Q: What does r²SCAN give for NbTa₂Mo₃ (No. 38)?
A: The phonon-limited resistivity at 300 K is 6.9 μΩ cm.

Task: estimate the r²SCAN result for VAu₃ (No. 139) (remark: not the ground state).
Answer: density 15.73 g/cm³, mean distance to the nearest neighbour 2.864 Å, lattice constant a 4.133 Å, lattice constant c 7.931 Å and mean distance from the Au site to its 12 nearest neighbours 2.883 Å

Task: estimate the r²SCAN result for PbB2HfSe6 (R-3).
Answer: electron effective mass 0.39 electron masses

Q: What does GGA-PBEsol give for HfCo₂Al (No. 139)?
A: The density of states within about 0.4 eV of the Fermi level is 0.553 states/eV per atom, the spin polarisation near the Fermi level is 30.02 % and the largest spin moment on one atom is 0.558 μB.

Task: estimate the r²SCAN result for PdAuZn (No. 8) ((001)-plane biaxial strain: -2.25%).
Answer: density of states within about 0.2 eV of the Fermi level 0.238 states/eV per atom, energy relative to the unstrained cell 10.19 meV/atom and mean in-plane stress, positive in tension -4.586 GPa

Q: What does HSE give for Cs₄STe (No. 166)?
A: The electron effective mass is 0.34 electron masses.

Q: What does PET-MAD-S 1.6+D3(BJ) (machine-learned potential) give for Ba₂ZnP₂ (No. 72)?
A: The formation energy is -1.15 eV per atom.

Q: What does r²SCAN give for Pd₂Cu (No. 194)?
A: The volume is 13.9 Å³ per atom.

Q: What does r²SCAN+D3(BJ)-ATM give for KZn2BSe3Cl2 (R32)?
A: The calculated smallest direct gap is 2.845 eV.

Task: estimate the r²SCAN result for CdB2ZrS3O3 (P1).
Answer: lowest optical phonon at the zone centre (negative if imaginary) 66.07 cm⁻¹, mean electronic relative permittivity 4.702 and long-wavelength refractive index (mean over directions) 2.168

Q: What does MS2 give for VZn₂ (No. 191) (at the lattice parameters of VCu₂)?
A: The calculated band gap is 0.00 eV.

Q: What does AM05 give for Nb3HfCN3 (P4mm)?
A: The density of states within about 0.2 eV of the Fermi level is 0.434 states/eV per atom.

Task: estimate the rev-vdW-DF2 result for Sc₃GaSe₄Te₂ (No. 5).
Answer: volume 26.5 Å³ per atom

Task: estimate the HSE result for Y₂Ru₂Zn (No. 71) (shear strain of +1.2% between the [010] and [100] directions).
Answer: density of states within about 0.2 eV of the Fermi level 0.454 states/eV per atom, energy relative to the unstrained cell 0.390 meV/atom and shear stress 0.524 GPa

Q: What does DFT-LDA give for MgScCuAg₃ (No. 160) (remark: doubtful: it includes the strain energy of another functional's geometry)?
A: The energy of mixing from MgScCu4 and MgScAg4 in the F-43m structure is 20.39 meV/atom.

Task: estimate the HSE result for Sn₆STe₅ (No. 164) (at the lattice parameters of Pb₆STe₅).
Answer: calculated smallest direct gap 0.403 eV

Task: estimate the GGA-PBEsol result for PbGe₂Te₃ (No. 8) (+2% biaxial (001) strain at constant perpendicular cell length).
Answer: energy relative to the unstrained cell 5.936 meV/atom and mean in-plane stress, positive in tension 1.567 GPa

Q: What does HSE give for HfZr₂O (No. 65)?
A: The density of states within about 0.2 eV of the Fermi level is 0.359 states/eV per atom and the mean Fermi velocity is 5.074 10⁵ m/s.

Q: What does HISS+SOC give for Cd2Zn3Se3Te2 (R3m) (-1% biaxial strain in the (11-20) plane)?
A: The volume is 26.9 Å³ per atom.

Q: What does r²SCAN give for YNiSb (No. 194) (at the lattice parameters of YNiAs)?
A: The density of states within about 0.2 eV of the Fermi level is 0.450 states/eV per atom and the largest spin moment on one atom is 0.000 μB.

In experiments on unstrained ZnO (zinc blende, F-43m), the band gap is 3.27 eV.
Task: estimate the HSE result for zinc-blende ZnO (+3% [001] uniaxial strain).
Answer: calculated smallest direct gap 2.174 eV

Q: What does PET-OMat-S (machine-learned potential) give for TaB₃ (No. 12)?
A: The shear modulus (Hill average) is 177.2 GPa, the Young's modulus (Hill average) is 415.9 GPa, the Poisson's ratio (Hill average) is 0.174, the longitudinal speed of sound in a polycrystal is 7.063 km/s, the transverse speed of sound in a polycrystal is 4.439 km/s and the elastic Debye temperature is 678.7 K.

Task: estimate the GGA-PBEsol result for Cu₆AsN (No. 225) (remark: doubtful: the cell and its end members may not have kept one structure).
Answer: energy of mixing from Cu3N and Cu3As in the Pm-3m structure 12.37 meV/atom

Task: estimate the r²SCAN result for Pb₇SnTe₈ (No. 225).
Answer: calculated smallest direct gap 0.674 eV